TlBiSe2 [R3m]
functional: hybrid DFT (HSE06)
calculated least direct gap: 0.66 eV

PdBr2 [#58]
functional: r²SCAN+rVV10, harmonic
lowest optical phonon at Γ (negative if imaginary) by r2SCAN: 29 cm⁻¹
highest phonon at Γ without the LO shift by r2SCAN: 255 cm⁻¹
lowest phonon among the waves that double the cell (negative if imaginary) by r2SCAN: 11 cm⁻¹
most imaginary phonon (negative, or 0 if there is none) by r2SCAN: 0 cm⁻¹
top of the phonon spectrum by r2SCAN: 266 cm⁻¹
mean phonon frequency by r2SCAN: 135 cm⁻¹

LiBiSiO5 [#9]
functional: a switching path (energies and Berry phases in r²SCAN)
ideal switching field: 10.5 MV/cm

Mg5Sn3 [#129], wavelength: 633, thickness: 10
functional: r²SCAN, for the best-conducting or the mean polarisation
energy of the lowest plasmon for the best-conducting or the mean polarisation: 12.39 eV

Li4Ge3Te6 [#5]
functional: DFT (r2SCAN)
electronic permittivity: 10.12

BeSeO4 [#82]
functional: hybrid DFT (HSE06)
calculated band gap: 6.56 eV

NaBF4 [#62]
functional: r²SCAN, of the electrons alone, at long wavelengths
refractive index: 1.335
birefringence: 0.007
lab value: NaBF4 (ferruccite): refractive index 1.3012 (at 589 nm, orthorhombic)

double perovskite Ba2DyTaO6 [#87]
functional: PBEsol, Reuss's bound at 300 K
Reuss bulk modulus at 300 K by PBEsol: 141 GPa

Bi4O7 [#33]
functional: r²SCAN+rVV10
net moment: 0.00 μB per atom

SnSb2Te4 [R-3m]
functional: optB86b-vdW
net moment: 0.00 μB per atom

CaTaN2 [#166]
functional: derived from r²SCAN and from Eliashberg theory (on PBEsol's linear response)
thermodynamic critical field at 0 K: 120 mT

Mg6TiAlB4 [P-6m2]
functional: r²SCAN, for the best-conducting or the mean polarisation
energy of the lowest plasmon for the best-conducting or the mean polarisation: 7.64 eV

TaF5 [#12]
functional: hybrid DFT (HSE06)
calculated band gap: 8.01 eV

KNa2Ag2Cl5 [#139]
functional: DFT (r2SCAN)
volume: 23.4 Å³ per atom

Y2GaSn3 [#38]
functional: phonons alone in r²SCAN, at 300 K
mean free path of electrons at 300 K in r2SCAN: 5.3 nm

BrF3 [#36]
functional: r²SCAN+rVV10
field gradient Vzz at Br: -157.88 10²¹ V/m²
asymmetry η of the gradient at Br: 0.08
quadrupole resonance frequency of ⁷⁹Br: 589.89 MHz
quadrupole coupling of ⁷⁹Br: 1178.45 MHz